Calculated properties

When a B atom (bonded to 3 F, and to N of the surface) of intact adsorbed BF3 on TiN(111) with a complete NH monolayer at the would-be N positions (coverage 1.08 per nm²) is calculated with PBEsol ΔSCF on r²SCAN+rVV10 geometries (remark: its lab check passed, but had no case like this; an idealized termination), the core-level B 1s binding energy (from the Fermi level, calibrated to one measured line) is 193.19 eV.